Simulation summary

Q: What does PBEsol on HSE06 geometries give for substitutional germanium on the aluminum site next to an aluminum-site vacancy in wurtzite AlN (space group P63mc, #186) (charge -1, spin 1/2, about Cs symmetry, nucleus: N with 3 Al at 1.79 to 1.80 Å, 3.4 Å from the atom with the most spin, mean of 2 alike)?
A: The ¹⁴N Fermi contact hyperfine constant is 5.44 MHz, the ¹⁴N anisotropic hyperfine constant b (A∥ = a + 2b) is 4.97 MHz and the N↑ − N↓ in the atom's Voronoi cell is 0.111 electrons.